Simulation summary

- TiN (titanium nitride): rev-vdW-DF2 average DOS within approximately ±0.2 eV of the Fermi level 0.427 states/eV per atom, mean Fermi speed 6.974 10⁵ m/s
- Nb3Co5Ni3 (Cm): DFT-r2SCAN average DOS within approximately ±0.4 eV of the Fermi level 0.928 states/eV per atom, spin polarization around the Fermi energy -50.59 %, highest spin moment of any atom 1.460 μB
- Al10MoW (#149), Va(Al)^0 (site 5 of 5), supercell of 36 atoms: DFT-PBE avg. 1NN radial relaxation around the defect (+ outward, − inward) -0.022 Å, maximum atomic displacement in the host lattice 0.139 Å
- WS2 (tungsten disulfide) (#194): DFT-HSE06 calculated bandgap 1.44 eV [lab value: band gap = 1.35 eV (2H, single crystal, 300 K, indirect, optical absorption)]
- AlSb (aluminum antimonide): DFT-PBEsol incompressibility 54 GPa [lab value: bulk modulus = 59.2 GPa (298 K, adiabatic)]
- AlOs2Ta (#225), (110) facet, t_film = 8.7 Å: DFT-PBE (remark: doubtful: it includes the strain energy of another functional's geometry) specific surface energy 2.76 J m⁻²
- zincblende zinc sulfide (#216), (110) facet, t_film = 7.6 Å: DFT-r2SCAN calculated bandgap 3.02 eV [lab value: bulk ZnS (sphalerite, F-43m): band gap = 3.7 eV (0 K)]
- In3AlNi2Co2 (#107): RPBE calculated bandgap 0.00 eV
- Bi2Sb2SeTe5 (Pm), sheet, 1 layer: r2SCAN+D3(BJ) (remark: doubtful) electron affinity 4.23 eV
- Co2Ir (#71), (100) facet, t_film = 6.4 Å: PW91 (remark: doubtful) average DOS within approximately ±0.2 eV of the Fermi level 2.090 states/eV per atom
- SnSSe (P3m1), sheet, 4 layers: PBE+D3 (remark: doubtful) electron affinity 5.81 eV
- Sb2S3 (antimony trisulfide) (#12), two-dimensional (2D) nanosheet, N = 2 layers: HSE06@PBE calculated smallest direct gap 1.710 eV [lab value: bulk Sb2S3 (Pnma): smallest direct gap = 1.72 eV (single crystal, direct, optical absorption)]
- C49 titanium disilicide: revPBE (remark: doubtful: it includes the strain energy of another functional's geometry) formation energy -0.53 eV per atom [lab value: TiSi2 (orthorhombic, Fddd): formation enthalpy = -42.9 kcal/mol]
- Ga3AlB2P6 (#6), P(Ga)^0 (site 3 of 3), supercell of 24 atoms: rSCAN (remark: doubtful) total magnetization of the cell 0.141 μB, highest spin moment of any atom 0.038 μB
- cubic silver oxide (#224), (111) facet, t_film = 5.4 Å: SevenNet-l3i5 (machine-learned potential) specific surface energy 0.44 J m⁻²
- Ga3As2Sb (Cc): MACE-MPA-0+D3(BJ) (machine-learned potential) formation energy -0.23 eV per atom
- AuPt (#187), (11-20) facet, t_film = 9.7 Å: DFT (LDA) (remark: doubtful) average DOS within approximately ±0.2 eV of the Fermi level 0.622 states/eV per atom
- rocksalt yttrium antimonide, (001) facet, t_film = 9.2 Å: revPBE electron work function 3.59 eV
- WHfN2 (#187), (11-20) facet, t_film = 7.3 Å: DFT-PBE electron work function 4.24 eV
- In2AuCo (#65): DFT-r2SCAN (remark: doubtful: it includes the strain energy of another functional's geometry) formation energy -0.03 eV per atom
- L12 HfAl3 (Pm-3m): DFT-r2SCAN average DOS within approximately ±0.2 eV of the Fermi level 0.422 states/eV per atom
- CuBaF4 (#36), (010) facet, t_film = 7.1 Å: RPBE (remark: doubtful) electron work function 5.88 eV
- 4H-silicon carbide (#186), (10-10) facet, H-capped slab of thickness 10.7 Å: BLYP (remark: doubtful: it includes the strain energy of another functional's geometry) surface formation energy with respect to the bulk and H2 molecules -0.226 J m⁻²
- LaN3O6 (#160), Ba(La), 1 out of 5: DFT-PBEsol lattice parameter a 10.39 Å, lattice constant c 4.338 Å, average bond length at the dopant site (9 nearest neighbors) 2.790 Å, relative change in mean atomic volume 2.795 %
- Mo4S5SeTe2 (#8): MACE-MPA-0+D3(BJ) (machine-learned potential) atomic volume 20.0 A^3/atom
- TiFeB2 (Pmn21): DFT-PBE (remark: not the ground state) average DOS within approximately ±0.4 eV of the Fermi level 0.550 states/eV per atom, spin polarization around the Fermi energy 2.49 %, highest spin moment of any atom 1.357 μB
- CsCl-type CsBr (Pm-3m): DFT-r2SCAN Voigt–Reuss–Hill shear modulus 9.45 GPa, E_VRH 23.59 GPa, stiffness matrix element C11 30.76 GPa, stiffness matrix element C12 8.01 GPa, stiffness matrix element C44 8.35 GPa, Poisson's ratio (Hill) 0.248 [lab value: shear modulus = 8.8 GPa (cubic, 293 K, polycrystal average from single-crystal data), Young's modulus = 23.4 GPa (polycrystal, 220 K, Hill average computed from single-crystal elastic constants), C11 = 30.63 GPa (CsCl type, single crystal, 298 K, adiabatic), C12 = 8.41 GPa (single crystal, 300 K), C44 = 7.5 GPa (single crystal, 293 K, ultrasonic), Poisson's ratio = 0.27]
- GaIn2Sb3 (#44): PET-OMAD-S (machine-learned potential) atomic volume 32.5 A^3/atom
- Pb4SeS3 (Pm-3m), neutral Se vacancy, 32-atom cell: DFT-PBEsol avg. 1NN radial relaxation around the defect (+ outward, − inward) -0.114 Å, maximum atomic displacement in the host lattice 0.114 Å
- TiNiCu (I4mm), (110) surface, 6.5 Å film: DFT-PBE electron work function 4.23 eV
- Hf4ZrSe9Te (P3m1), neutral Cu interstitial, 45-atom cell: PBE+D3(BJ) average DOS within approximately ±0.4 eV of the Fermi level 0.167 states/eV per atom
- Sn2AuCu2Mn3 (#6): DFT-PBE (remark: doubtful: the cell and its end members may not have kept one structure) ΔH_mix relative to Mn3Cu3Sn2 (Amm2) and Mn3Au3Sn2 (Amm2) 4.193 meV atom⁻¹